Simulation summary

## monoclinic ZrO2, Cl-on-O substitution (ClO), defect charge -1, O site with CN = 3, host d(O–Zr) = 2.05–2.16 Å
r²SCAN results
Bader charge of one Zr atom 5.2 Å from the defect center: 2.57 e
Bader charge of one Zr atom 5.3 Å from the defect center: 2.51 e